Calculated properties

We ran DFT (PBE) on a sheet of Hf3ZrSe4Te4 (+3% biaxial strain in its plane) (remark: doubtful) and found that its CBM depth below vacuum is 4.73 eV.
We ran DFT (PBEsol) on Ge3Si5 (space group Pmm2) (+3% biaxial strain in the (001) plane) and found that its unit-cell edge length a is 4.028 Å, its b lattice parameter is 4.033 Å, its c-axis length is 10.73 Å, its density is 3.413 g cm⁻³, its average nearest-neighbor distance is 2.411 Å and its shortest Si nearest-neighbour distance is 2.394 Å.
We ran PBE+D3(BJ) on rhombohedral BiSb3Se2Te4 (space group No. 160) (+2% isotropic strain within the (0001) plane) and found that its E(ε) − E(0) is 5.353 meV atom⁻¹ and its avg. in-plane stress (+ = tension) is 1.397 GPa.
When marcasite FeS2 (+0.8% uniaxial deformation along [001]) is calculated with DFT (LDA), the longest Fe–X distance (X = first-shell neighbor) is 2.204 Å and the average strain perpendicular to the loading direction is -0.187 %.